Q: What does HSE06 ΔSCF on r²SCAN+rVV10 geometries give for a surface O atom (bonded to 2 Hf, and to Ta of the adsorbate; 0.6 Å below the adsorbate-free surface's top heavy atom) beside the adsorbed product of the step O-H* + Ta(NMe2)5 → O-Ta(NMe2)4* + HNMe2 on surface-hydroxylated m-HfO2(-111) (2.3 OH_t and 2.3 OH_br per nm²) (adsorbate coverage of 0.76 per nm²) (remark: its lab check passed, but had no case like this; the product may have lower forms)?
A: The core-level O 1s binding energy (from the vacuum level of the adsorbate-free surface, calibrated to one measured line) is 535.09 eV and the core-level O 1s binding-energy shift (relative to the substrate's own line) is -0.11 eV.